Computed values

| crystal | case | theory | remark | result |
|---|---|---|---|---|
| isolated neutral Si–Cu atom pair | lowest-lying electronic state obtained | scalar-relativistic r2SCAN | - | energy of the highest occupied orbital at an internuclear distance of 1.8 Å -4.59 eV; energy of the highest occupied orbital at an internuclear distance of 2 Å -4.53 eV |
| polar orthorhombic (Pca21) ZrO2 with Ca on 3.12% of the cation sites and compensating vacancies on 1.56% of the O sites | (111) film at -2% biaxial strain, one quasi-random Zr31CaO63 cell | r2SCAN+rVV10 | - | cell volume divided by the number of cation sites 33.33 Å³; mean polar displacement of the anions from their fluorite sites 0.287 angstrom; average in-plane normal stress, (σ_1 + σ_2)/2, tension positive -7.7 GPa |
| amorphous SiO₂ (low density) | one Cl2 molecule | transition-state theory on r2SCAN on r2SCAN+rVV10 geometries | not checked against measurements; the glass is a bond-switching model; may hold only below about 10^3 Pa; uncertain by an order of magnitude or more; a real film may be far more permeable | decadic logarithm of the gas permeability coefficient in mol/(m s Pa), low-concentration limit, 25 °C, median of 5 model cells -20.4 |
| CoSi2 | A step (close-packed, with a square microfacet) on the (111) surface, fluorite structure, unreconstructed, terrace ending in a whole Si-Co-Si layer, one layer high, from the vicinal (112) surface with terraces 8.7 Å wide, third lowest-energy edge termination in PBEsol at midway chemical potentials, whose least coordinated atom is Co with 4 neighbours, with 1 fewer Si atom per period than the crystal and its terraces would have, for the Co atom with 4 neighbours within 2.76 Å | GGA-PBEsol | - | outward relaxation perpendicular to the vicinal surface relative to the bulk-terminated position -0.16 angstrom; average relative bond-length change Δd/d_bulk -2.9 %; ε_d − E_F (occupied states only) -1.57 eV |